First-principles data

Crystal  Case  Functional  Remark  Result
m-HfO₂ (011) slab in vacuum (P21/c, 8 cation layers)  H₂O uptake: 1 per 37 Å² per face  r2SCAN+rVV10  not checked against measurements  average bond length of 3-fold coordinated surface O 2.10 angstrom; average Bader charge on surface O atoms bonded to 3 cations -1.31 e; average bond length of surface OH bonded to 1 metal atom 1.95 angstrom; average Bader charge of surface OH bonded to 1 cation -0.66 e; mean cation–OH bond distance for 2-fold coordinated OH at the surface 2.19 angstrom; average Bader charge of surface OH bonded to 2 cations -0.68 e
a free-standing (101) film of 8 cation layers cut from polar orthorhombic (Pca21) ZrO2  polar axis c, with 3 NH3 taken up on each face per 37 Å² cell  r2SCAN+rVV10  not checked against measurements; it may have no barrier to the lower form; only metastable  average M–O_3c bond length on the negative polar face 2.12 angstrom; average partial charge (Bader) of O with cation coordination number 3 at the negative polar surface -1.33 e; mean metal–OH distance for OH bonded to 1 metal atom at the negative polar face 2.14 angstrom; mean Bader charge on OH bonded to 1 cation at the negative polar face -0.73 e
m-Hf₀.₅Zr₀.₅O₂ (111) slab in vacuum (P21/c, 2 cation layers)  alternating Hf/Zr layers, coverage of 4 H₂O per 49 Å² surface cell on each side  r2SCAN+rVV10  not checked against measurements; sensitive to the arrangement of H  mean M–(μ_3-O) bond distance on the face with the lower vacuum energy level 2.11 angstrom; average Bader charge of 3-fold cation-coordinated oxygen at the lower-vacuum-level surface -1.31 e; mean M–(μ_4-O) bond distance on the face with the lower vacuum energy level 2.18 angstrom; average Bader charge of 4-fold cation-coordinated oxygen at the lower-vacuum-level surface -1.35 e; average cation–OH bond length for OH coordinated to 1 cation on the lower-vacuum-level face 2.14 angstrom; avg. Bader charge of 1-fold cation-coordinated OH on the slab face with lower E_vac -0.70 e
(001) slab in vacuum with 6 cation layers cleaved from bulk θ-Al₂O₃ (space group C2/m)  indexed on a 11.8 × 2.9 × 5.6 Å cell, 2×1 cell, with 2 × (O replaced by NH) on each face per 34 Å² cell  r2SCAN+rVV10  not checked against measurements  average bond length of 3-fold coordinated surface O 1.87 angstrom; average Bader charge on surface O atoms bonded to 3 cations -1.67 e; average bond length of 4-fold coordinated surface O 1.93 angstrom; average Bader charge on surface O atoms bonded to 4 cations -1.69 e